First-principles data

compound, symmetry, method, mean Bader charge (Na) [e], mean Bader charge (Sc) [e], mean Bader charge (Cr) [e], mean Bader charge (S) [e]
Na3ScCr2S6, C2/m, r2SCAN, 0.86, 1.88, 1.44, -1.22